Computed values

VPt3 (#221), point defect Na_Pt, 1-in-24 replacement
functional: PET-OMat-S (machine-learned potential)
ΔE_sub: 1.84 eV

CrRh2Sn (#123), point defect Pt_Rh, 1-in-16 replacement
functional: N12
remark: doubtful: it includes the strain energy of another functional's geometry
ΔE_sub: 0.05 eV

Fe3Ge (#221), point defect Ag_Fe, 1-in-24 replacement
functional: HSE
remark: doubtful
ΔE_sub: 1.16 eV

LaAg2Al3 (P6/mmm), Hf substituting for La, 1 in 9
functional: r2SCAN+SOC
remark: doubtful: it includes the strain energy of another functional's geometry
ΔE_sub: 2.41 eV